[PET-OMAD-S (machine-learned potential)] AlBN2 in P-4m2, tetragonal, ε_biax = -1% in the (001) plane: mean atomic volume = 7.9 A^3/atom
[PET-OMAD-S (machine-learned potential)] Ca6SnO8 in Fm-3m, cubic: mean atomic volume = 14.2 A^3/atom
[r2SCAN] Cu4TiS4 in I-42m: mean atomic volume = 17.2 A^3/atom
[r2SCAN] Ag2PbBr4 in C2/m, monoclinic: mean atomic volume = 31.6 A^3/atom
[r2SCAN] Sc6Sn2SiTe3 in C2/m, monoclinic, at 1 gigapascals: mean atomic volume = 24.6 A^3/atom
[r2SCAN] Zn2Al in Cmcm, orthorhombic: mean atomic volume = 15.7 A^3/atom
[r2SCAN] Cd4Hg2S4TeSe in P1, triclinic, ε_biax = +4.5% in the (001) plane: mean atomic volume = 29.0 A^3/atom
[r2SCAN+rVV10] Pb3Zn2Se5 in R3m, rhombohedral, ε_biax = -1% in the (0001) plane: mean atomic volume = 26.8 A^3/atom